Relaxed structures from a DFT study of the reaction O-H* + SiH3(NiPr2) → O-SiH3* + HNiPr2 (first ligand exchange) on hydroxylated wurtzite ZnO(10-10), with 3.0 terminal OH, 3.0 bridging OH and 3.0 H2O per nm²

They can include metastable forms and reference structures, such as a clean host or a free molecule. Learned potentials proposed many of the starting structures, and made any amorphous part.

A slab (H34O80SiZn64), relaxed in r2SCAN+rVV10 with the first 88 atoms held:
179
Lattice="12.9027 0 0 0 10.3924 0 0 0 32.5" pbc="T T F"
H 1.854 4.167 6.003
H 8.318 4.17 6.008
H 1.847 9.373 6
H 8.319 9.37 6.009
H 6.069 4.037 6.57
H 12.515 4.037 6.569
H 6.075 9.238 6.571
H 12.516 9.236 6.568
O 1.286 4.004 6.761
O 5.088 4.026 6.765
O 7.744 4.007 6.762
O 11.533 4.026 6.764
O 1.282 9.206 6.76
O 5.092 9.226 6.764
O 7.748 9.205 6.763
O 11.533 9.224 6.76
H 4.942 3.122 7.176
H 11.389 3.121 7.174
H 4.946 8.321 7.171
H 11.388 8.32 7.169
H 1.544 2.453 7.562
H 7.999 2.456 7.565
H 1.546 7.647 7.561
H 8.002 7.651 7.565
O 4.84 1.925 8.349
O 11.291 1.925 8.347
Zn 1.596 5.087 8.326
Zn 8.048 5.091 8.327
O 4.842 7.121 8.347
O 11.292 7.121 8.347
Zn 1.596 10.286 8.326
Zn 8.048 10.287 8.33
Zn 4.858 0.016 8.388
Zn 11.308 0.016 8.384
O 1.598 1.9 8.387
O 8.049 1.902 8.39
Zn 4.858 5.212 8.388
Zn 11.308 5.212 8.388
O 1.599 7.095 8.386
O 8.051 7.097 8.39
Zn 3.285 2.573 9.286
Zn 6.37 2.577 9.334
Zn 9.738 2.574 9.288
Zn 12.822 2.575 9.333
O 3.223 4.545 9.29
O 9.675 4.546 9.292
Zn 3.287 7.769 9.285
Zn 6.372 7.772 9.333
Zn 9.739 7.77 9.288
Zn 12.823 7.772 9.332
O 3.223 9.742 9.289
O 9.676 9.742 9.292
O 0.008 4.541 9.365
O 6.46 4.542 9.366
O 0.007 9.737 9.365
O 6.46 9.737 9.367
O 3.217 1.942 11.145
O 9.669 1.943 11.146
O 3.217 7.139 11.144
O 9.669 7.139 11.147
O 0 1.941 11.18
O 6.451 1.942 11.182
Zn 0.002 5.164 11.217
Zn 3.221 5.161 11.169
Zn 6.453 5.164 11.218
Zn 9.673 5.161 11.171
O 0 7.138 11.18
O 6.451 7.138 11.181
Zn 0.001 10.359 11.217
Zn 3.221 10.357 11.169
Zn 6.452 10.36 11.218
Zn 9.673 10.357 11.171
Zn 1.617 2.58 12.08
Zn 4.825 2.576 12.082
Zn 8.068 2.58 12.08
Zn 11.278 2.576 12.082
O 1.624 4.546 12.136
O 4.824 4.545 12.131
O 8.075 4.546 12.136
O 11.277 4.545 12.132
Zn 1.617 7.776 12.079
Zn 4.826 7.771 12.081
Zn 8.068 7.777 12.08
Zn 11.279 7.772 12.082
O 1.624 9.742 12.136
O 4.824 9.74 12.131
O 8.075 9.743 12.136
O 11.276 9.74 12.132
O 1.597 1.963 13.952
O 4.841 1.96 13.956
O 8.049 1.963 13.952
O 11.294 1.959 13.956
Zn 1.606 5.191 13.989
Zn 4.839 5.183 13.984
Zn 8.06 5.19 13.989
Zn 11.292 5.182 13.985
O 1.596 7.16 13.953
O 4.842 7.155 13.955
O 8.051 7.158 13.951
O 11.295 7.154 13.957
Zn 1.607 10.386 13.989
Zn 4.841 10.38 13.983
Zn 8.06 10.387 13.989
Zn 11.293 10.379 13.985
Zn 3.216 2.584 14.875
Zn 6.449 2.58 14.915
Zn 9.668 2.582 14.877
Zn 12.899 2.579 14.917
O 0.004 4.557 14.931
O 3.219 4.557 14.905
O 6.452 4.557 14.925
O 9.672 4.554 14.902
Zn 3.217 7.782 14.871
Zn 6.451 7.777 14.91
Zn 9.67 7.779 14.877
Zn 12.898 7.776 14.92
O 0.003 9.753 14.929
O 3.221 9.754 14.903
O 6.453 9.755 14.926
O 9.673 9.751 14.902
Zn 3.3 0.001 16.749
O 3.208 1.966 16.725
O 9.659 1.955 16.723
Zn 3.3 5.19 16.749
Zn 9.748 5.19 16.749
O 3.214 7.154 16.719
O 9.662 7.154 16.723
Zn 9.75 10.383 16.75
O 6.445 1.966 16.792
O 12.897 1.963 16.794
Zn 6.386 5.185 16.784
Zn 12.826 5.186 16.789
O 6.449 7.158 16.784
O 12.899 7.157 16.8
Zn 6.386 10.386 16.785
Zn 12.834 10.381 16.79
Zn 4.815 2.632 17.703
Zn 11.262 2.624 17.704
O 1.618 4.519 17.705
O 4.832 4.542 17.733
O 8.068 4.512 17.691
O 11.28 4.531 17.729
Zn 1.628 7.707 17.741
Zn 4.822 7.834 17.686
Zn 11.265 7.826 17.717
O 1.623 9.713 17.689
O 4.833 9.74 17.729
O 8.069 9.709 17.691
O 11.283 9.733 17.73
Zn 1.616 2.499 17.764
Zn 8.072 2.506 17.762
Zn 8.072 7.703 17.758
H 1.657 5.036 18.54
H 8.114 5.071 18.514
H 1.671 10.26 18.518
H 8.12 10.265 18.515
H 4.733 0.546 18.917
H 11.184 0.536 18.921
H 4.736 5.729 18.884
H 11.159 5.721 18.91
O 1.935 1.423 19.327
O 4.586 1.45 19.323
O 8.378 1.418 19.322
O 11.033 1.441 19.323
O 4.6 6.635 19.301
O 8.357 6.611 19.318
O 11.007 6.627 19.312
O 1.884 6.726 19.385
H 3.603 1.46 19.519
H 10.051 1.45 19.518
H 10.026 6.639 19.509
H 3.626 6.661 19.495
H 1.365 1.57 20.086
H 7.812 1.581 20.082
H 7.789 6.777 20.075
H 0.311 8.312 20.666
Si 1.181 7.109 20.812
H 0.367 5.981 21.331
H 2.229 7.423 21.824

A slab (H34O80SiZn64), relaxed in r2SCAN+rVV10 with the first 88 atoms held:
179
Lattice="12.9027 0 0 0 10.3924 0 0 0 32.5" pbc="T T F"
H 1.854 4.167 6.003
H 8.318 4.17 6.008
H 1.847 9.373 6
H 8.319 9.37 6.009
H 6.069 4.037 6.57
H 12.515 4.037 6.569
H 6.075 9.238 6.571
H 12.516 9.236 6.568
O 1.286 4.004 6.761
O 5.088 4.026 6.765
O 7.744 4.007 6.762
O 11.533 4.026 6.764
O 1.282 9.206 6.76
O 5.092 9.226 6.764
O 7.748 9.205 6.763
O 11.533 9.224 6.76
H 4.942 3.122 7.176
H 11.389 3.121 7.174
H 4.946 8.321 7.171
H 11.388 8.32 7.169
H 1.544 2.453 7.562
H 7.999 2.456 7.565
H 1.546 7.647 7.561
H 8.002 7.651 7.565
O 4.84 1.925 8.349
O 11.291 1.925 8.347
Zn 1.596 5.087 8.326
Zn 8.048 5.091 8.327
O 4.842 7.121 8.347
O 11.292 7.121 8.347
Zn 1.596 10.286 8.326
Zn 8.048 10.287 8.33
Zn 4.858 0.016 8.388
Zn 11.308 0.016 8.384
O 1.598 1.9 8.387
O 8.049 1.902 8.39
Zn 4.858 5.212 8.388
Zn 11.308 5.212 8.388
O 1.599 7.095 8.386
O 8.051 7.097 8.39
Zn 3.285 2.573 9.286
Zn 6.37 2.577 9.334
Zn 9.738 2.574 9.288
Zn 12.822 2.575 9.333
O 3.223 4.545 9.29
O 9.675 4.546 9.292
Zn 3.287 7.769 9.285
Zn 6.372 7.772 9.333
Zn 9.739 7.77 9.288
Zn 12.823 7.772 9.332
O 3.223 9.742 9.289
O 9.676 9.742 9.292
O 0.008 4.541 9.365
O 6.46 4.542 9.366
O 0.007 9.737 9.365
O 6.46 9.737 9.367
O 3.217 1.942 11.145
O 9.669 1.943 11.146
O 3.217 7.139 11.144
O 9.669 7.139 11.147
O 0 1.941 11.18
O 6.451 1.942 11.182
Zn 0.002 5.164 11.217
Zn 3.221 5.161 11.169
Zn 6.453 5.164 11.218
Zn 9.673 5.161 11.171
O 0 7.138 11.18
O 6.451 7.138 11.181
Zn 0.001 10.359 11.217
Zn 3.221 10.357 11.169
Zn 6.452 10.36 11.218
Zn 9.673 10.357 11.171
Zn 1.617 2.58 12.08
Zn 4.825 2.576 12.082
Zn 8.068 2.58 12.08
Zn 11.278 2.576 12.082
O 1.624 4.546 12.136
O 4.824 4.545 12.131
O 8.075 4.546 12.136
O 11.277 4.545 12.132
Zn 1.617 7.776 12.079
Zn 4.826 7.771 12.081
Zn 8.068 7.777 12.08
Zn 11.279 7.772 12.082
O 1.624 9.742 12.136
O 4.824 9.74 12.131
O 8.075 9.743 12.136
O 11.276 9.74 12.132
O 1.602 1.963 13.952
O 4.845 1.959 13.954
O 8.049 1.964 13.951
O 11.291 1.963 13.954
Zn 1.611 5.196 13.987
Zn 4.846 5.184 13.985
Zn 8.058 5.191 13.989
Zn 11.293 5.182 13.985
O 1.603 7.164 13.959
O 4.835 7.156 13.965
O 8.043 7.159 13.953
O 11.284 7.153 13.953
Zn 1.614 10.384 13.991
Zn 4.842 10.376 13.983
Zn 8.06 10.388 13.986
Zn 11.286 10.383 13.98
Zn 3.224 2.596 14.867
Zn 6.449 2.582 14.918
Zn 9.665 2.583 14.877
Zn 12.9 2.59 14.899
O 0.008 4.567 14.934
O 3.221 4.571 14.912
O 6.455 4.56 14.931
O 9.674 4.556 14.902
Zn 3.22 7.765 14.91
Zn 6.444 7.774 14.928
Zn 9.66 7.781 14.877
Zn 12.89 7.777 14.896
O 3.225 9.736 14.896
O 6.458 9.751 14.918
O 9.672 9.753 14.903
O 12.9 9.752 14.914
O 3.228 1.957 16.703
O 9.658 1.962 16.724
Zn 9.744 5.192 16.745
O 9.655 7.154 16.724
Zn 3.337 10.389 16.734
Zn 9.743 10.39 16.75
Zn 12.801 0.017 16.759
O 6.458 1.959 16.788
O 12.877 1.984 16.775
Zn 3.315 5.192 16.763
Zn 6.383 5.188 16.795
Zn 12.84 5.184 16.795
O 3.175 7.158 16.79
O 6.435 7.16 16.803
O 12.878 7.153 16.777
Zn 6.404 10.379 16.777
O 1.612 9.799 17.624
Zn 1.624 2.453 17.719
Zn 4.824 2.609 17.706
Zn 11.255 2.635 17.705
O 1.626 4.484 17.698
O 4.837 4.513 17.722
O 8.074 4.516 17.698
O 11.283 4.545 17.733
Zn 1.564 7.823 17.677
Zn 11.251 7.835 17.7
O 4.858 9.732 17.71
O 8.078 9.702 17.698
O 11.28 9.739 17.726
Zn 8.07 2.509 17.768
Zn 8.064 7.695 17.772
Zn 4.822 7.825 17.78
H 8.133 5.073 18.521
H 1.669 10.3 18.482
H 8.124 10.26 18.521
H 1.8 4.798 18.61
H 4.735 0.519 18.916
H 11.185 0.547 18.922
H 11.178 5.71 18.863
H 4.751 5.657 18.973
O 1.942 1.437 19.316
O 4.591 1.425 19.318
O 8.384 1.42 19.325
O 11.033 1.452 19.324
O 4.642 6.58 19.338
O 8.416 6.618 19.33
O 11.075 6.613 19.306
H 3.609 1.441 19.519
H 10.05 1.457 19.518
H 10.1 6.643 19.534
O 1.396 7.297 19.586
H 3.32 8.359 19.682
H 0.703 6.654 19.791
H 2.715 5.408 19.907
H 1.371 1.591 20.073
H 7.814 1.576 20.083
H 7.838 6.763 20.084
Si 3.087 6.906 20.099
H 3.19 6.958 21.579

A slab (C6H49NO80SiZn64), relaxed in r2SCAN+rVV10 with the first 88 atoms held:
201
Lattice="12.9027 0 0 0 10.3924 0 0 0 32.5" pbc="T T F"
H 1.854 4.167 6.003
H 8.318 4.17 6.008
H 1.847 9.373 6
H 8.319 9.37 6.008
H 6.069 4.037 6.57
H 12.515 4.037 6.569
H 6.075 9.238 6.571
H 12.517 9.236 6.568
O 1.286 4.003 6.761
O 5.088 4.026 6.765
O 7.744 4.007 6.762
O 11.533 4.026 6.764
O 1.282 9.206 6.76
O 5.092 9.226 6.764
O 7.747 9.205 6.763
O 11.533 9.224 6.76
H 4.942 3.122 7.176
H 11.389 3.121 7.174
H 4.946 8.321 7.171
H 11.388 8.32 7.169
H 1.544 2.453 7.562
H 7.999 2.456 7.565
H 1.546 7.647 7.561
H 8.002 7.651 7.565
O 4.84 1.925 8.349
O 11.291 1.925 8.347
Zn 1.596 5.087 8.326
Zn 8.048 5.091 8.327
O 4.841 7.121 8.347
O 11.292 7.121 8.347
Zn 1.595 10.286 8.326
Zn 8.048 10.287 8.33
Zn 4.858 0.016 8.388
Zn 11.307 0.016 8.384
O 1.598 1.899 8.387
O 8.049 1.902 8.389
Zn 4.857 5.212 8.388
Zn 11.308 5.212 8.388
O 1.599 7.095 8.386
O 8.051 7.097 8.39
Zn 3.285 2.573 9.286
Zn 6.37 2.577 9.334
Zn 9.738 2.574 9.289
Zn 12.822 2.575 9.333
O 3.223 4.545 9.29
O 9.675 4.546 9.292
Zn 3.287 7.769 9.285
Zn 6.372 7.772 9.333
Zn 9.739 7.77 9.288
Zn 12.823 7.772 9.332
O 3.223 9.742 9.289
O 9.676 9.742 9.292
O 0.008 4.541 9.365
O 6.46 4.542 9.366
O 0.007 9.737 9.365
O 6.46 9.737 9.367
O 3.217 1.942 11.145
O 9.669 1.943 11.146
O 3.217 7.139 11.144
O 9.669 7.139 11.147
O 0 1.941 11.18
O 6.451 1.942 11.181
Zn 0.002 5.164 11.217
Zn 3.221 5.161 11.169
Zn 6.453 5.164 11.218
Zn 9.673 5.161 11.171
O 0 7.138 11.18
O 6.451 7.138 11.181
Zn 0.001 10.359 11.217
Zn 3.221 10.357 11.169
Zn 6.452 10.36 11.218
Zn 9.673 10.357 11.171
Zn 1.617 2.58 12.08
Zn 4.825 2.575 12.082
Zn 8.068 2.58 12.08
Zn 11.278 2.576 12.082
O 1.624 4.546 12.136
O 4.824 4.545 12.131
O 8.075 4.546 12.136
O 11.277 4.545 12.132
Zn 1.617 7.776 12.079
Zn 4.826 7.771 12.081
Zn 8.068 7.777 12.08
Zn 11.279 7.772 12.082
O 1.623 9.742 12.136
O 4.824 9.74 12.131
O 8.075 9.743 12.136
O 11.276 9.74 12.132
O 1.597 1.964 13.953
O 4.84 1.961 13.957
O 8.049 1.962 13.952
O 11.297 1.96 13.958
Zn 1.608 5.19 13.991
Zn 4.836 5.18 13.986
Zn 8.06 5.191 13.988
Zn 11.297 5.183 13.985
O 1.595 7.159 13.951
O 4.843 7.152 13.952
O 8.052 7.159 13.951
O 11.298 7.155 13.958
Zn 1.606 10.387 13.989
Zn 4.839 10.381 13.982
Zn 8.058 10.386 13.988
Zn 11.294 10.379 13.984
Zn -0.001 2.582 14.92
Zn 3.215 2.583 14.88
Zn 6.448 2.579 14.914
Zn 9.669 2.583 14.873
O 0.004 4.561 14.938
O 3.218 4.555 14.91
O 6.454 4.555 14.922
O 9.674 4.555 14.9
Zn -0.001 7.775 14.924
Zn 3.218 7.78 14.868
Zn 6.448 7.776 14.908
Zn 9.671 7.778 14.875
O 0.002 9.753 14.93
O 3.22 9.753 14.902
O 6.451 9.753 14.925
O 9.672 9.751 14.899
O 3.206 1.956 16.727
O 9.662 1.958 16.721
Zn 9.751 5.19 16.743
O 3.219 7.157 16.71
O 9.663 7.155 16.724
Zn 3.299 10.384 16.748
Zn 9.748 10.385 16.743
O 6.446 1.958 16.79
O 12.9 1.964 16.797
Zn 3.298 5.195 16.758
Zn 6.382 5.187 16.778
Zn 12.839 5.193 16.8
O 0 7.166 16.806
O 6.447 7.159 16.782
Zn 6.378 10.379 16.784
Zn 12.83 10.382 16.788
Zn 4.814 2.624 17.697
Zn 11.266 2.631 17.696
O 1.619 4.522 17.716
O 4.836 4.53 17.723
O 8.07 4.512 17.687
O 11.281 4.539 17.731
Zn 8.068 7.703 17.749
Zn 4.819 7.825 17.701
Zn 11.265 7.823 17.711
O 1.617 9.717 17.692
O 4.83 9.736 17.737
O 8.068 9.71 17.689
O 11.275 9.735 17.729
Zn 1.621 2.511 17.766
Zn 8.071 2.504 17.753
Zn 1.636 7.704 17.765
H 1.668 5.06 18.549
H 8.112 5.065 18.511
H 1.661 10.269 18.517
H 8.117 10.263 18.513
H 4.726 0.535 18.911
H 11.178 0.543 18.906
H 4.762 5.727 18.899
H 11.153 5.717 18.904
O 1.926 1.435 19.339
O 4.584 1.439 19.324
O 8.381 1.428 19.325
O 11.032 1.446 19.32
O 4.604 6.628 19.306
O 8.352 6.627 19.325
O 10.993 6.618 19.317
O 1.994 6.652 19.323
H 3.598 6.638 19.45
H 3.602 1.455 19.519
H 10.049 1.459 19.51
H 10.007 6.63 19.498
H 0.038 8.686 19.856
H 1.356 1.617 20.091
H 7.806 1.595 20.076
H 7.763 6.786 20.066
H 1.659 7.025 20.159
H 2.91 9.142 20.298
H 11.411 9.089 20.635
C 12.488 9.016 20.794
H 12.852 10.023 21.012
H 3.975 8.169 21.319
C 3.318 9.041 21.306
H 3.922 9.927 21.514
H 12.311 7.084 21.638
H 0.921 5.186 21.864
C 12.784 8.031 21.918
N 1.33 7.737 22.027
H 3.196 5.918 22.338
C 2.2 8.901 22.333
H 1.567 9.789 22.258
Si 1.758 6.159 22.608
H 11.088 8.639 23.119
C 12.166 8.506 23.233
H 12.585 9.467 23.542
C 2.766 8.865 23.752
H 3.457 8.026 23.878
H 12.339 7.785 24.034
H 3.324 9.78 23.961
H 1.527 5.931 24.065
H 1.972 8.767 24.494

A slab (C6H49NO80SiZn64), relaxed in r2SCAN+rVV10 with the first 88 atoms held:
201
Lattice="12.9027 0 0 0 10.3924 0 0 0 32.5" pbc="T T F"
H 1.854 4.167 6.003
H 8.318 4.17 6.008
H 1.847 9.373 6
H 8.319 9.37 6.008
H 6.069 4.037 6.57
H 12.515 4.037 6.569
H 6.075 9.238 6.571
H 12.517 9.236 6.568
O 1.286 4.003 6.761
O 5.088 4.026 6.765
O 7.744 4.007 6.762
O 11.533 4.026 6.764
O 1.282 9.206 6.76
O 5.092 9.226 6.764
O 7.747 9.205 6.763
O 11.533 9.224 6.76
H 4.942 3.122 7.176
H 11.389 3.121 7.174
H 4.946 8.321 7.171
H 11.388 8.32 7.169
H 1.544 2.453 7.562
H 7.999 2.456 7.565
H 1.546 7.647 7.561
H 8.002 7.651 7.565
O 4.84 1.925 8.349
O 11.291 1.925 8.347
Zn 1.596 5.087 8.326
Zn 8.048 5.091 8.327
O 4.841 7.121 8.347
O 11.292 7.121 8.347
Zn 1.595 10.286 8.326
Zn 8.048 10.287 8.33
Zn 4.858 0.016 8.388
Zn 11.307 0.016 8.384
O 1.598 1.899 8.387
O 8.049 1.902 8.389
Zn 4.857 5.212 8.388
Zn 11.308 5.212 8.388
O 1.599 7.095 8.386
O 8.051 7.097 8.39
Zn 3.285 2.573 9.286
Zn 6.37 2.577 9.334
Zn 9.738 2.574 9.289
Zn 12.822 2.575 9.333
O 3.223 4.545 9.29
O 9.675 4.546 9.292
Zn 3.287 7.769 9.285
Zn 6.372 7.772 9.333
Zn 9.739 7.77 9.288
Zn 12.823 7.772 9.332
O 3.223 9.742 9.289
O 9.676 9.742 9.292
O 0.008 4.541 9.365
O 6.46 4.542 9.366
O 0.007 9.737 9.365
O 6.46 9.737 9.367
O 3.217 1.942 11.145
O 9.669 1.943 11.146
O 3.217 7.139 11.144
O 9.669 7.139 11.147
O 0 1.941 11.18
O 6.451 1.942 11.181
Zn 0.002 5.164 11.217
Zn 3.221 5.161 11.169
Zn 6.453 5.164 11.218
Zn 9.673 5.161 11.171
O 0 7.138 11.18
O 6.451 7.138 11.181
Zn 0.001 10.359 11.217
Zn 3.221 10.357 11.169
Zn 6.452 10.36 11.218
Zn 9.673 10.357 11.171
Zn 1.617 2.58 12.08
Zn 4.825 2.575 12.082
Zn 8.068 2.58 12.08
Zn 11.278 2.576 12.082
O 1.624 4.546 12.136
O 4.824 4.545 12.131
O 8.075 4.546 12.136
O 11.277 4.545 12.132
Zn 1.617 7.776 12.079
Zn 4.826 7.771 12.081
Zn 8.068 7.777 12.08
Zn 11.279 7.772 12.082
O 1.623 9.742 12.136
O 4.824 9.74 12.131
O 8.075 9.743 12.136
O 11.276 9.74 12.132
O 8.052 7.159 13.949
O 1.594 1.963 13.954
O 4.839 1.96 13.956
O 8.052 1.964 13.953
O 11.299 1.96 13.958
Zn 1.605 5.189 13.991
Zn 4.838 5.182 13.983
Zn 8.062 5.191 13.987
Zn 11.299 5.185 13.985
O 1.593 7.158 13.953
O 4.838 7.154 13.952
O 11.301 7.158 13.96
Zn 1.604 10.386 13.99
Zn 4.836 10.381 13.983
Zn 8.06 10.388 13.988
Zn 11.298 10.379 13.985
Zn -0.001 2.583 14.924
Zn 3.214 2.582 14.88
Zn 6.448 2.579 14.911
Zn 9.672 2.584 14.874
O 0.002 4.562 14.941
O 3.22 4.554 14.902
O 6.455 4.555 14.916
O 9.676 4.556 14.9
Zn 0.002 7.773 14.934
Zn 3.214 7.78 14.873
Zn 6.446 7.779 14.9
Zn 9.671 7.782 14.868
O 0.003 9.753 14.938
O 3.218 9.753 14.903
O 6.452 9.756 14.922
O 9.674 9.754 14.9
Zn 9.752 0.001 16.743
O 3.205 1.953 16.727
O 9.666 1.965 16.725
Zn 3.304 5.194 16.747
Zn 9.753 5.191 16.743
O 3.213 7.158 16.716
O 9.656 7.157 16.716
O 6.446 1.962 16.788
O 12.898 1.964 16.802
Zn 6.384 5.186 16.771
Zn 12.839 5.191 16.806
O 6.444 7.158 16.77
O 12.901 7.167 16.82
Zn 3.294 10.381 16.752
Zn 6.378 10.384 16.78
Zn 12.838 10.382 16.799
Zn 4.812 2.626 17.695
Zn 11.269 2.639 17.705
O 1.625 4.514 17.694
O 4.84 4.533 17.719
O 8.07 4.514 17.683
O 11.279 4.548 17.745
Zn 8.061 7.709 17.735
Zn 4.82 7.829 17.69
Zn 11.254 7.835 17.698
O 1.62 9.703 17.706
O 4.832 9.738 17.733
O 8.069 9.714 17.683
O 11.277 9.744 17.738
Zn 1.623 2.513 17.769
Zn 8.071 2.508 17.752
Zn 1.636 7.694 17.791
H 1.716 5.088 18.509
H 8.102 5.071 18.505
H 1.666 10.256 18.53
H 8.118 10.266 18.509
H 4.726 0.538 18.91
H 11.175 0.545 18.904
H 4.796 5.737 18.892
H 11.113 5.747 18.911
O 1.92 1.434 19.341
O 4.584 1.442 19.323
O 8.378 1.429 19.322
O 11.029 1.446 19.326
O 2.029 6.57 19.299
O 4.641 6.637 19.304
O 8.317 6.628 19.314
O 10.938 6.651 19.31
H 3.605 1.457 19.525
H 10.044 1.46 19.511
H 3.642 6.628 19.465
H 9.947 6.658 19.478
H 12.854 8.262 19.935
H 7.716 6.792 20.046
H 1.333 1.606 20.083
H 7.798 1.59 20.071
H 1.571 6.721 20.149
H 0.232 4.919 20.301
C 12.858 8.802 20.882
H 0.86 9.414 20.931
H 11.997 9.475 20.886
C 12.736 4.799 21.309
H 11.728 5.215 21.32
H 12.653 3.73 21.522
H 11.885 7.222 21.916
H 2.904 8.732 21.888
N 1.03 6.883 22.027
H 3.573 6.402 22.112
C 12.786 7.826 22.053
H 1.705 4.955 22.302
C 0.734 5.462 22.348
Si 2.6 7.433 22.536
C 12.667 8.597 23.369
H 11.756 9.198 23.376
H 0.608 9.282 23.494
C 0.167 5.258 23.753
H 12.071 5.693 23.838
H 0.079 4.192 23.971
H 2.747 7.623 24.009
H 12.644 7.932 24.232
H 0.807 5.71 24.513

A slab (C6H49NO80SiZn64), relaxed in r2SCAN+rVV10 with the first 88 atoms held:
201
Lattice="12.9027 0 0 0 10.3924 0 0 0 32.5" pbc="T T F"
H 1.854 4.167 6.003
H 8.318 4.17 6.008
H 1.847 9.373 6
H 8.319 9.37 6.008
H 6.069 4.037 6.57
H 12.515 4.037 6.569
H 6.075 9.238 6.571
H 12.517 9.236 6.568
O 1.286 4.003 6.761
O 5.088 4.026 6.765
O 7.744 4.007 6.762
O 11.533 4.026 6.764
O 1.282 9.206 6.76
O 5.092 9.226 6.764
O 7.747 9.205 6.763
O 11.533 9.224 6.76
H 4.942 3.122 7.176
H 11.389 3.121 7.174
H 4.946 8.321 7.171
H 11.388 8.32 7.169
H 1.544 2.453 7.562
H 7.999 2.456 7.565
H 1.546 7.647 7.561
H 8.002 7.651 7.565
O 4.84 1.925 8.349
O 11.291 1.925 8.347
Zn 1.596 5.087 8.326
Zn 8.048 5.091 8.327
O 4.841 7.121 8.347
O 11.292 7.121 8.347
Zn 1.595 10.286 8.326
Zn 8.048 10.287 8.33
Zn 4.858 0.016 8.388
Zn 11.307 0.016 8.384
O 1.598 1.899 8.387
O 8.049 1.902 8.389
Zn 4.857 5.212 8.388
Zn 11.308 5.212 8.388
O 1.599 7.095 8.386
O 8.051 7.097 8.39
Zn 3.285 2.573 9.286
Zn 6.37 2.577 9.334
Zn 9.738 2.574 9.289
Zn 12.822 2.575 9.333
O 3.223 4.545 9.29
O 9.675 4.546 9.292
Zn 3.287 7.769 9.285
Zn 6.372 7.772 9.333
Zn 9.739 7.77 9.288
Zn 12.823 7.772 9.332
O 3.223 9.742 9.289
O 9.676 9.742 9.292
O 0.008 4.541 9.365
O 6.46 4.542 9.366
O 0.007 9.737 9.365
O 6.46 9.737 9.367
O 3.217 1.942 11.145
O 9.669 1.943 11.146
O 3.217 7.139 11.144
O 9.669 7.139 11.147
O 0 1.941 11.18
O 6.451 1.942 11.181
Zn 0.002 5.164 11.217
Zn 3.221 5.161 11.169
Zn 6.453 5.164 11.218
Zn 9.673 5.161 11.171
O 0 7.138 11.18
O 6.451 7.138 11.181
Zn 0.001 10.359 11.217
Zn 3.221 10.357 11.169
Zn 6.452 10.36 11.218
Zn 9.673 10.357 11.171
Zn 1.617 2.58 12.08
Zn 4.825 2.575 12.082
Zn 8.068 2.58 12.08
Zn 11.278 2.576 12.082
O 1.624 4.546 12.136
O 4.824 4.545 12.131
O 8.075 4.546 12.136
O 11.277 4.545 12.132
Zn 1.617 7.776 12.079
Zn 4.826 7.771 12.081
Zn 8.068 7.777 12.08
Zn 11.279 7.772 12.082
O 1.623 9.742 12.136
O 4.824 9.74 12.131
O 8.075 9.743 12.136
O 11.276 9.74 12.132
O 1.595 1.961 13.951
O 4.845 1.957 13.951
O 8.051 1.963 13.952
O 11.295 1.959 13.957
Zn 1.606 5.191 13.99
Zn 4.84 5.185 13.983
Zn 8.059 5.19 13.989
Zn 11.294 5.183 13.984
O 1.597 7.159 13.953
O 4.842 7.156 13.956
O 8.05 7.159 13.953
O 11.296 7.156 13.957
Zn 1.606 10.384 13.992
Zn 4.839 10.377 13.984
Zn 8.06 10.386 13.989
Zn 11.295 10.379 13.985
Zn 3.219 2.584 14.865
Zn 6.448 2.58 14.91
Zn 9.67 2.583 14.875
Zn 12.9 2.578 14.92
O 0.002 4.557 14.931
O 3.22 4.557 14.902
O 6.452 4.558 14.927
O 9.672 4.556 14.901
Zn 3.216 7.778 14.879
Zn 6.449 7.775 14.916
Zn 9.67 7.779 14.875
Zn 12.901 7.777 14.92
O 3.221 9.75 14.903
O 0.001 9.755 14.934
O 6.454 9.752 14.924
O 9.674 9.752 14.903
O 3.222 1.96 16.706
O 9.661 1.959 16.724
Zn 3.3 5.186 16.749
Zn 9.75 5.192 16.745
O 3.211 7.15 16.726
O 9.664 7.157 16.725
Zn 9.753 10.386 16.748
O 6.447 1.962 16.784
O 12.895 1.967 16.801
Zn 6.379 5.185 16.786
Zn 12.832 5.185 16.791
O 6.446 7.157 16.793
O 12.899 7.157 16.797
Zn 3.302 10.387 16.751
Zn 6.382 10.382 16.781
Zn 12.838 10.384 16.798
Zn 8.068 2.508 17.749
Zn 4.818 2.629 17.698
Zn 11.262 2.631 17.706
O 1.62 4.512 17.695
O 4.831 4.54 17.739
O 8.069 4.515 17.69
O 11.277 4.542 17.734
Zn 4.814 7.825 17.701
Zn 11.269 7.831 17.701
O 1.62 9.706 17.688
O 4.837 9.732 17.73
O 8.07 9.709 17.688
O 11.281 9.74 17.74
Zn 1.633 2.502 17.751
Zn 1.624 7.706 17.764
Zn 8.072 7.703 17.756
H 1.662 5.058 18.522
H 8.118 5.069 18.514
H 1.685 10.275 18.508
H 8.112 10.264 18.512
H 11.157 0.539 18.924
H 4.764 0.55 18.918
H 4.725 5.734 18.913
H 11.18 5.739 18.905
O 1.994 1.389 19.27
O 8.349 1.427 19.323
O 10.99 1.443 19.326
O 4.588 1.451 19.32
O 1.925 6.632 19.338
O 4.584 6.637 19.328
O 8.379 6.622 19.326
O 11.034 6.641 19.323
H 3.577 1.439 19.439
H 10.003 1.448 19.502
H 3.602 6.655 19.524
H 10.051 6.655 19.513
H 0.026 3.323 19.882
H 1.548 1.617 20.112
H 7.759 1.588 20.064
H 1.352 6.827 20.084
H 7.8 6.788 20.075
H 2.687 3.726 20.596
C 12.716 3.801 20.841
H 11.7 4.198 20.79
H 0.493 4.643 20.965
H 12.686 10.165 21.155
C 2.863 3.713 21.673
H 11.971 2.101 21.825
H 3.93 3.877 21.839
H 3.134 1.627 21.859
N 1.108 1.914 21.914
C 12.813 2.788 21.982
H 2.329 4.552 22.124
H 2.027 9.87 22.058
Si 0.754 0.233 22.178
C 2.466 2.378 22.295
C 12.593 3.468 23.331
H 11.61 3.944 23.345
H 0.432 4.247 23.512
H 0.161 10.337 23.517
C 2.735 2.378 23.802
H 3.802 2.527 23.984
H 12.638 2.751 24.152
H 2.451 1.426 24.255
H 2.195 3.172 24.317
